| crystal | system | functional | remark | Bader charge of O (ground state) [e] | Bader charge of O (with the core hole, counting its charge) [e] |
|---|---|---|---|---|---|
| amorphous SiO2 with 4.1 OH per nm² | surface O atom (bonded to Si, and to Si of the adsorbate; accepting an H bond from O; 0.4 Å below the adsorbate-free surface's top heavy atom) beside the adsorbed product of the step O-H* + SiPh(OMe)3 → O-SiPh(OMe)2* + MeOH, coverage 0.69 per nm² | r2SCAN on r2SCAN+rVV10 geometries | one small patch, and a learned potential made the glass; the surface is metastable, as it has a lower form; the product may have lower forms | -1.62 | -0.92 |